{"compound": "SbSeI", "space_group": "Pnma, no. 62", "method": "r2SCAN+D3(BJ)", "maximum first-shell bond length around selenium [Å]": 2.806}
{"compound": "ZnAg2SiSSe3", "space_group": "Cm, no. 8", "system": "+2.4% biaxial strain in the (001) plane", "method": "r2SCAN meta-GGA", "maximum first-shell bond length around selenium [Å]": 2.714, "out-of-plane strain normal to (001) [%]": -2.326}
{"compound": "C18H14O2Se2", "space_group": "P-1, no. 2", "system": "at 1 GPa", "method": "r2SCAN+D3(BJ)", "maximum first-shell bond length around selenium [Å]": 1.875, "volume change [%]": -6.792}
{"compound": "GaAlIn2Se6", "space_group": "P1, no. 1", "system": "+0.75% uniaxial strain along [001]", "method": "HSE06 hybrid DFT", "maximum first-shell bond length around selenium [Å]": 2.649}
{"compound": "BiScNa2Se2S2", "space_group": "P2/m, no. 10", "system": "+0.5% biaxial strain in the (001) plane", "method": "HSE06 hybrid DFT", "maximum first-shell bond length around selenium [Å]": 2.981, "out-of-plane strain normal to (001) [%]": -0.357}
{"compound": "MoSe2", "space_group": "C2/m, no. 12", "system": "at 1 GPa", "method": "r2SCAN+rVV10", "maximum first-shell bond length around selenium [Å]": 2.632, "volume change [%]": -2.817}
{"compound": "C5RuSe5", "space_group": "C2/c, no. 15", "system": "at 2 GPa", "method": "r2SCAN+rVV10", "maximum first-shell bond length around selenium [Å]": 1.689, "volume change [%]": -13.68}
{"compound": "Cd3PbSeTe3", "space_group": "Pmm2, no. 25", "system": "-0.5% biaxial strain in the (001) plane", "method": "HSE06 hybrid DFT", "maximum first-shell bond length around selenium [Å]": 2.929, "out-of-plane strain normal to (001) [%]": 0.691}
{"compound": "In3GaSe3S", "space_group": "Cm", "system": "+2% biaxial strain in the (100) plane", "method": "HSE06+D3", "maximum first-shell bond length around selenium [Å]": 2.672, "out-of-plane strain normal to (100) [%]": -1.412}
{"compound": "beta-SnSe", "method": "r2SCAN+rVV10", "maximum first-shell bond length around selenium [Å]": 3.005}
{"compound": "W6TaHfS12Se4", "space_group": "Imm2, no. 44", "system": "at 0.5 GPa", "method": "r2SCAN+D3(BJ)", "maximum first-shell bond length around selenium [Å]": 2.594, "volume change [%]": -1.118}
{"compound": "Au2RbPSe4", "space_group": "I222, no. 23", "system": "+1.5% biaxial strain in the (001) plane", "method": "HSE06 hybrid DFT", "remark": "doubtful: two programs disagree under PBEsol", "maximum first-shell bond length around selenium [Å]": 2.444}
{"compound": "Hg3TeSe2", "space_group": "Cmc2_1, no. 36", "system": "-3% uniaxial strain along [001]", "method": "r2SCAN meta-GGA", "maximum first-shell bond length around selenium [Å]": 2.686, "average transverse strain [%]": 0.946}
{"compound": "C4H9NO4Se", "space_group": "Pc, no. 7", "system": "at 4.5 GPa", "method": "r2SCAN+D3(BJ)", "maximum first-shell bond length around selenium [Å]": 1.924, "volume change [%]": -15.69}
{"compound": "GaIn3Te3Se", "space_group": "Cm, no. 8", "system": "-1.5% uniaxial strain along [010]", "method": "r2SCAN meta-GGA", "maximum first-shell bond length around selenium [Å]": 2.987, "average transverse strain [%]": 0.510}
{"compound": "HfSe3", "space_group": "P2_1/m, no. 11", "system": "-1.5% uniaxial strain along [010]", "method": "HSE06+D3", "maximum first-shell bond length around selenium [Å]": 2.858, "average transverse strain [%]": 0.321}
{"compound": "SnCoCuSe4", "space_group": "Imma, no. 74", "method": "HSE06 hybrid DFT", "maximum first-shell bond length around selenium [Å]": 2.662}
{"compound": "Tl4Sc2InLuSe8", "space_group": "C2/m, no. 12", "system": "at 0.5 GPa", "method": "r2SCAN meta-GGA", "maximum first-shell bond length around selenium [Å]": 2.803, "volume change [%]": -1.048}
{"compound": "SnHfSe2Te2", "space_group": "Pm, no. 6", "system": "-3% biaxial strain in the (001) plane", "method": "r2SCAN+D3(BJ)", "maximum first-shell bond length around selenium [Å]": 2.805, "out-of-plane strain normal to (001) [%]": 2.177}
{"compound": "Sb4SSe5", "space_group": "C2/m, no. 12", "system": "-2.4% biaxial strain in the (001) plane", "method": "r2SCAN meta-GGA", "maximum first-shell bond length around selenium [Å]": 3.366, "out-of-plane strain normal to (001) [%]": 1.925}
{"compound": "SnGe3Se3Te", "space_group": "Amm2", "method": "HSE06 hybrid DFT", "maximum first-shell bond length around selenium [Å]": 3.383}
{"compound": "Cd6S2Se3Te", "space_group": "Cm", "system": "-1.6% biaxial strain in the (001) plane", "method": "HSE06 hybrid DFT", "maximum first-shell bond length around selenium [Å]": 2.683, "out-of-plane strain normal to (001) [%]": 1.841}
{"compound": "AuKPSe3", "space_group": "C2/m, no. 12", "system": "+1.2% uniaxial strain along [100]", "method": "HSE06 hybrid DFT", "maximum first-shell bond length around selenium [Å]": 2.418, "average transverse strain [%]": -0.213}
{"compound": "W3VSe8", "space_group": "Pmm2, no. 25", "system": "-1.5% biaxial strain in the (010) plane", "method": "r2SCAN+D3(BJ)", "maximum first-shell bond length around selenium [Å]": 2.523, "out-of-plane strain normal to (010) [%]": 0.609}
{"compound": "SeO2Cl2", "space_group": "Fdd2", "system": "at 2 GPa", "method": "r2SCAN+D3(BJ)", "maximum first-shell bond length around selenium [Å]": 1.604, "volume change [%]": -11.52}
{"compound": "α-Bi2SeO5", "method": "r2SCAN+D3(BJ)", "maximum first-shell bond length around selenium [Å]": 1.723}
{"compound": "Sb2O2Se", "space_group": "Immm, no. 71", "system": "at 2 GPa", "method": "r2SCAN meta-GGA", "maximum first-shell bond length around selenium [Å]": 2.848, "volume change [%]": -2.260}
{"compound": "Pt2NbSe4Te2", "space_group": "Cm, no. 8", "system": "+0.5% uniaxial strain along [010]", "method": "r2SCAN+rVV10", "maximum first-shell bond length around selenium [Å]": 2.670, "average transverse strain [%]": -0.215}
{"compound": "Mg2HgZnSe3S", "space_group": "Cm", "system": "at 3 GPa", "method": "HSE06 hybrid DFT", "maximum first-shell bond length around selenium [Å]": 2.644, "volume change [%]": -4.807}
{"compound": "C18H22Al2O4Se2", "space_group": "P-1", "system": "at 3 GPa", "method": "HSE06+D3", "maximum first-shell bond length around selenium [Å]": 1.900, "volume change [%]": -16.40}